First-principles data

* Lu3InCr6O24 (C2, monoclinic): r2SCAN bulk modulus 72 GPa